DFT results

A V_Te center in tetragonal Be2TeSe in I-42d, no. 122 was studied in DD-RSH-CAM, where its double donor level (2+/+) above E_v equals 1.78 eV, its double donor level (2+/+) below E_c equals 1.49 eV, its donor level (+/0) above E_v equals 1.99 eV, its donor level (+/0) below E_c equals 1.29 eV, its transition level (0/2-) above E_v equals 2.67 eV and its transition level (0/2-) below E_c equals 0.60 eV. An O_i center in magnesia was studied in r2SCAN with HSE06 band edges (remark: further charges may be stable), where its donor level (+/0) above E_v equals 0.87 eV, its donor level (+/0) below E_c equals 5.67 eV, its transition level (0/2-) above E_v equals 5.02 eV and its transition level (0/2-) below E_c equals 1.52 eV.